Computed values

Calculations on a C atom (in CO2; bonded to 2 O, and to C of the surface) of reacted CO2 (turned into C2H3O2 (with CH3 from the slab, on Si)) on a-SiO₂ with CH₃ bonded to surface Si at 4.1 groups/nm² (surface coverage 0.69 nm⁻²) with r2SCAN+rVV10 (remark: one small patch, and a learned potential made the glass; other products may be lower) yield a minimum bond distance r_min(C–O) of 1.20 angstrom, a largest bond length d(C–O) of 1.37 angstrom, a C–C bond length to the surface of 1.49 angstrom and a z − z(top heavy atom of the adsorbate-free surface) of -0.2 angstrom.